First-principles data

When dissociative electron ionisation of an isolated GaFCl molecule giving neutral GaF, Cl⁺ and 2 outgoing electrons is calculated with r2SCAN-D4//ωB97X-D3(BJ) (remark: not checked against measurements), the 0 K thermochemical threshold energy is 15.11 eV.